First-principles data

HSE run on GaP, V_Ga-Si_Ga complex, charge -1, spin 1/2, about C1 symmetry, nucleus: P with 4 Ga at 2.36 to 2.40 Å, 3.84 Å from the atom with the most spin (remark: the isotropic part lacks core polarization) finished: ³¹P Fermi contact hyperfine constant = 42.7 MHz, b(³¹P) (A∥ = a + 2b) = 17.2 MHz